Calculations on magnesium aluminate spinel (space group Fd-3m) (+2.4% uniaxial deformation along [111], cell otherwise fixed) with PBEsol yield a theoretical band gap of 4.91 eV. With r2SCANh, we obtain for half-Heusler NbIrSn a theoretical band gap of 1.37 eV. Calculations on rhombohedral nickel carbodiimide (space group R-3m) (-3% equibiaxial strain in (0001)) with GW (G0W0@r2SCAN) yield a theoretical band gap of 2.64 eV. With HSE06, we obtain for rhombohedral cadmium hafnate (space group R-3) (+2.4% equibiaxial strain in (10-10)) a theoretical band gap of 4.32 eV. With HSE06, we obtain for rhombohedral ordered Mg0.25Cd0.75S (space group R3m) ((10-10)-plane biaxial strain: -4.5%, cell clamped out of plane) a theoretical band gap of 2.58 eV. Calculations on hexagonal SrPt3In2 (space group P6/mmm) with LDA yield a theoretical band gap of 0.00 eV. With HSE06+D3, we obtain for trigonal beryllium sulfide (space group P-3m1) a theoretical band gap of 4.65 eV. In experiments on BeS (F-43m), the band gap is 5.5 eV. With vdW-DF-C09, we obtain for tetragonal NiPt2Zn (space group P4/mmm) a theoretical band gap of 0.00 eV. With HISS, we obtain for Al2Se2Te (space group Immm) a theoretical band gap of 0.60 eV. Calculations on hexagonal BaPd3Au2 (space group P6/mmm) with LDA yield a theoretical band gap of 0.00 eV. With LAK, we obtain for MgBeZn2Se4 (space group R3m) a theoretical band gap of 2.88 eV. Calculations on tetragonal PdAuSn4 (space group P4/mmm) with PBEsol yield a theoretical band gap of 0.00 eV.